InHf<sub>2</sub> (P6<sub>3</sub>/mmc, #194) was studied in r2SCAN meta-GGA, where its plasma frequency equals 3.93 eV, its rms Fermi velocity equals 3.58 ×10⁵ m/s, its resistivity times mean free path equals 12.1 ×10⁻¹⁶ Ω m², its lowest plasma frequency equals 3.01 eV, its highest plasma frequency equals 5.30 eV and its resistivity times mean free path along best axis equals 7.15 ×10⁻¹⁶ Ω m².
Ga<sub>2</sub>Rh<sub>3</sub>Mg<sub>3</sub> (Immm, #71) was studied in r2SCAN meta-GGA, where its electrons per atom (filled shells, Rh 4d) equals 8.7, its band centre from the Fermi level (filled shells, Rh 4d) equals -2.33 eV, its electrons per atom (filled shells, Ga 4s) equals 1.1, its band centre from the Fermi level (filled shells, Ga 4s) equals -7.17 eV, its electrons per atom (filled shells, Ga 4p) equals 2.4 and its band centre from the Fermi level (filled shells, Ga 4p) equals -4.08 eV.
NiK<sub>2</sub>Cl<sub>4</sub> (I4/mmm, #139) was studied in r²SCAN+U+rVV10 shifted to the HSE06 gap, where its onset of direct absorption at 1 per μm equals 4.28 eV, its calculated onset above band gap equals 0.23 eV, its onset of direct absorption at 10 per μm equals 4.41 eV, its direct absorption at 589 nm equals 0.00 per μm and its efficiency of an ideal solar cell 0.5 μm thick by direct absorption equals 0.0 %.
Within r²SCAN+rVV10 shifted to the HSE06 gap, C<sub>3</sub>H<sub>6</sub>N<sub>4</sub>O<sub>3</sub> (C2/c, #15) is found to have a refractive index at 589 nm (at 41° from a) of 1.48, a refractive index at 589 nm (along b) of 1.81 and a refractive index at 589 nm (at 43° from c) of 1.83.
Within r2SCAN meta-GGA, GaPt<sub>2</sub>Ca (R-3m, #166) is found to have a plasma frequency of 4.41 eV, a rms Fermi velocity of 5.80 ×10⁵ m/s, a resistivity times mean free path of 16.0 ×10⁻¹⁶ Ω m², a lowest plasma frequency of 3.44 eV, a highest plasma frequency of 5.89 eV and a resistivity times mean free path along best axis of 9.72 ×10⁻¹⁶ Ω m².
Bi<sub>4</sub>Au<sub>3</sub>Y<sub>3</sub> (I-43d, #220) was studied in r²SCAN shifted to the HSE06 gap+SOC, where its refractive index at long wavelengths equals 5.35, its electronic permittivity equals 28.6, its refractive index at 589 nm equals 4.64, its onset of direct absorption at 1 per μm equals 0.78 eV, its calculated onset above band gap equals 0.22 eV and its onset of direct absorption at 10 per μm equals 0.99 eV.
Within r2SCAN meta-GGA, Pt<sub>3</sub>MnSr<sub>2</sub>Sb<sub>4</sub> (P-4m2, #115) is found to have a plasma frequency of 3.50 eV, a rms Fermi velocity of 6.23 ×10⁵ m/s, a resistivity times mean free path of 28.0 ×10⁻¹⁶ Ω m², a lowest plasma frequency of 2.35 eV, a highest plasma frequency of 3.95 eV and a resistivity times mean free path along best axis of 22.0 ×10⁻¹⁶ Ω m².
Within r2SCAN meta-GGA, CsLi<sub>2</sub>O<sub>3</sub>H<sub>3</sub> (P2<sub>1</sub>/m, #11) is found to have a quadrupole coupling size (Li) of 0.131 MHz and a highest NQR line (Li) of 0.076 MHz.